DFT results

r2SCAN predicts that a barium-for-silicon substitution in 4H-SiC (P6$_{3}$mc) (Wyckoff 2a site, 4-fold coordinated by C, mean neighbour distance 1.88 Å) has a minimum Ba–C interatomic distance in charge state -2 of 2.41 Å and a distance of the Ba atom from the lattice site, charge -2 of 0.09 Å.